Within Boltzmann equation in r2SCAN+U, Mg₃VO₄ (P2/c) (remark: without scattering by spins) is found to have a ratio of the best direction's lattice thermal conductivity to the worst's at 300 K by the Boltzmann equation in r2SCAN+U of 1.34, a lattice thermal conductivity in its worst direction at 300 K by the Boltzmann equation in r2SCAN+U of 19.62 W/(m K) and a mean lattice thermal conductivity at 300 K by the Boltzmann equation in r2SCAN+U of 23.22 W/(m K).
AlTiB₂O₆ (C2/c) was studied in Boltzmann equation in r2SCAN+U (remark: without scattering by spins), where its ratio of the best direction's lattice thermal conductivity to the worst's at 300 K by the Boltzmann equation in r2SCAN+U equals 1.60, its lattice thermal conductivity in its worst direction at 300 K by the Boltzmann equation in r2SCAN+U equals 13.08 W/(m K) and its mean lattice thermal conductivity at 300 K by the Boltzmann equation in r2SCAN+U equals 16.46 W/(m K).
Sr₃Cu₂O₅ (Immm) was studied in Boltzmann equation in r2SCAN+U (remark: without scattering by spins), where its ratio of the best direction's lattice thermal conductivity to the worst's at 300 K by the Boltzmann equation in r2SCAN+U equals 1.51, its lattice thermal conductivity in its worst direction at 300 K by the Boltzmann equation in r2SCAN+U equals 6.19 W/(m K) and its mean lattice thermal conductivity at 300 K by the Boltzmann equation in r2SCAN+U equals 7.40 W/(m K).